Ge-O bond breaking by OH⁻(aq) in GeO2 modeled as a Ge(OGeH3)2(OH)-OGeH3 cluster, 3 additional explicit water molecules, 1 M etchant, associative mechanism by ωB97M-V/SMD//B3LYP-D4 (remark: this method missed its lab check; the change with temperature is unreliable) -> Gibbs energy barrier at 80 °C (largest rise from the reactants or any minimum reached first) 49.0 kJ/mol, log10 of the Eyring rate per bond in s⁻¹ (80 °C, 1 mol/L of etchant) 5.6
the aqueous cleavage of the Si-O bond of SiF3-OSiH3 (a cluster model of SiO2) by water (helped by H2PO4⁻), 3 further explicit waters, etchant at 1 mol/L, associative path by ωB97M-V/SMD//B3LYP-D4 (remark: this method missed its lab check; the change with temperature is unreliable; another of the molecules may react from a side branch more easily) -> Gibbs energy barrier at 80 °C (largest rise from the reactants or any minimum reached first) 47.7 kJ/mol, log10 of the Eyring rate per bond in s⁻¹ (80 °C, 1 mol/L of etchant) 5.8, Gibbs energy barrier at 160 °C (largest rise from the reactants or any minimum reached first) 58.1 kJ/mol